Within r2SCAN+U, MnSi(BO3)2 (R-3) is found to have a quadrupole coupling size (O) of 5.18 MHz and a highest NQR line (O) of 1.40 MHz.
Within r2SCAN, Bi6O8F (R-3) is found to have an absorption of a small sphere in water (400 to 700 nm) of 3.4 μm²/μm³ and an absorption of a small sphere in water (700 to 1350 nm) of 12 μm²/μm³.